formula, space group, case, functional, remark, "1D effective phonon energy ħΩ, charge +2, +2/+1 CCD [meV]", "Franck–Condon shift d_FC in charge state +1, from the geometry of charge state +2 [eV]", "Huang–Rhys factor in charge state +1, starting from the geometry of charge state +2", "1D effective phonon energy ħΩ, charge +1, +2/+1 CCD [meV]", emission FWHM at 0 K for electron capture in charge state +2 [eV]
IGZO, P2/m, "Mn_Ga center, no cation disorder, net spin moment per supercell 2 μB in charge state +2 and 3 μB in charge state +1", HISS, such values missed their lab check, 39, 1.47, 34, 40, 0.64